DFT results

Formula	Case	Theory	Remark	Log10 of the uptake rate on Ru(0001) over that on SiO2 (150 °C)	Log10 of the uptake rate on Ru(0001) over that on SiO2 (250 °C)
bare Ru(0001) surface relative to amorphous SiO2 with 4.1 OH nm⁻²	initial uptake of RuO4 after the inhibitor butyl(dimethylamino)dimethylsilane (100 Pa; a layer with a one-molecule gap in each cell wherever it stays), precursor at 10 Pa	transition-state theory on optB88-vdW//r2SCAN+rVV10 (no better than guessing on published processes)	r2SCAN+rVV10 missed its lab check on sticking probabilities; first steps on ideal surfaces, not a film's selectivity; one patch of a glass that a learned potential made; the slab has a lower form; this approach missed its lab check on selectivity; uptake on Ru(0001) may be too high; uptake on SiO2 may be too high	9.8	8.8